{"formula": "the gas-phase ligand exchange Ru(CH3)Cp(CO)2 + Zn(C2H5)2 → Ru(C2H5)Cp(CO)2 + Zn(C2H5)(CH3)", "xc": "PW6B95-D3(BJ)//ωB97X-D3(BJ)", "remark": "not checked against measurements; DFT didn't confirm the whole path; a lower saddle may exist; part of the path wasn't followed, so the barrier may be higher", "singlet TS enthalpy at 298 K with respect to the isolated reactants [kJ mol⁻¹]": 138.5}
{"formula": "amorphous SiO2 with 4.1 OH per nm²", "case": "etch step (*O)SiF3 + H(g) → *OH + SiF3(g) (H• breaking the last Si-O back bond, from the O side; once the site has reacted with 2 HF), at a site with one Si that starts bonded to F at 1.56, F at 1.57, F at 1.57 and O at 1.60 Å, whose 1.60 Å bond breaks, 1.45 nm² cell", "xc": "HSE06-D3(BJ)//r²SCAN+rVV10", "remark": "not checked against measurements; one patch of a glass that a learned potential made; one site of one small amorphous model; the surface is metastable, as it has a lower form", "pre-reaction adsorption energy (negative = favorable) [eV]": -0.04, "overall reaction energy (isolated reactants to isolated products) [eV]": 0.80}
{"formula": "vapor-phase conversion of IrH2F4 and BH3 into IrH3F3 and BH2F by exchange of ligands", "xc": "ωB97X-D3(BJ)", "remark": "a species has a lower, rearranged form", "length of the reacting Ir–F bond in the first reactant [Å]": 1.89, "Mayer bond index for the Ir-F bond that reacts in the first reactant": 0.82, "q(Ir) (Hirshfeld, reactant 1) [e]": 0.66}
{"formula": "interstitially incorporated Y in amorphous Ta50Si20N30", "case": "relaxed from the largest voids, mean over sites", "xc": "r2SCAN", "remark": "this method missed its lab check; a learned potential made the glass; other atoms move most in some hops; some hops don't start from their lowest state; single hops understate the barrier to diffusion", "migration barrier of the lowest-energy single hop, relative to its starting site [eV]": 2.19}